| crystal | space group | system | theory | result |
|---|---|---|---|---|
| Sr$_2$AuSb | Fm-3m, No. 225 | - | r2SCAN, without spin-orbit coupling | conduction-band effective mass 0.19 m0 |
| Cu2MgSnTe4 | I-4 | - | the study of doping limits (r2SCAN, against HSE06's band edges) | CBM energy minus n-type Fermi-level pinning energy 0.29 eV; p-type pinning energy relative to the VBM 0.06 eV; lesser of the p-type doping limit above E$_V$ and the n-type doping limit below E$_C$ 0.06 eV |
| Na$_2$ZnPtO$_4$ | P2/c, No. 13 | - | a calculation of effective masses (r2SCAN on HSE06's structure, without spin-orbit coupling) | conduction-band density of states effective mass 2.89 m0; hole density-of-states effective mass 3.21 m0; ⟨m$_h$*⟩ 3.36 m0; minimum CB to CB+1 separation ΔE$_{min}$ around the CBM 0.00 eV; minimum directional electron effective mass 0.84 m0; heaviest principal electron mass 5.50 m0 |
| KOCN (potassium cyanate) | Ima2, No. 46 | - | r2SCAN | net magnetic moment μ 0.0 μB per atom |
| ordered LiTe$_{0.5}$S$_{1.5}$ | P2$_1$/c, No. 14 | - | r2SCAN+rVV10 | bulk modulus B 29 GPa |
| Sc$_2$Os$_5$B$_4$ | Pbam, No. 55 | - | r2SCAN | crystallographic density D$_x$ 13.90 g/cm3; energy relative to the most stable decomposition products 11 meV per atom; atomization energy per atom 7.20 eV per atom; N(E$_F$) 0.15 per eV per atom |
| Mg2As2O7 | C2 | - | HSE06 | computed E$_g$ (direct) 5.52 eV; computed E$_{gap}$ with SO coupling 5.52 eV |
| Y$_2$ZrO$_5$ | C2/c, No. 15 | - | r2SCAN | net magnetic moment μ 0.0 μB per atom |
| double perovskite Sr2NiTeO6 | C2/m | - | HSE06 | net magnetic moment μ 0.0 μB per atom |
| Ta$_2$Nb | P-3m1, No. 164 | (21-30) face | r2SCAN | workfunction 4.3 eV |
| Ca$_8$Ge$_7$AsO$_{24}$ | P-1, No. 2 | - | r2SCANh | E$_{form}$ -2.4 eV per atom |
| Ra$_3$Sb$_2$O$_8$ | R-3m, No. 166 | (10-11) face | r2SCAN | E$_{surf}$ 0.6 J/m^2 |